{"compound": "As2TeSeBr2", "space_group": "Cm", "method": "r2SCAN+D3(BJ)", "remark": "doubtful: it includes the strain energy of another functional's geometry", "relative energy taking the Pm atomic ordering with 46% unlike-species pairs as zero [meV/atom]": 115.9}